DFT results

compound; symmetry; functional; crystal density [g/cc]; formation energy ΔE_cp relative to the most competing phases [meV/atom]; atomization energy per atom [eV/atom]; D(E_F) [per eV per atom]
FeMn₂U₃Ge₃; #44; DFT-r2SCAN; 10.34; 67; 4.63; 0.81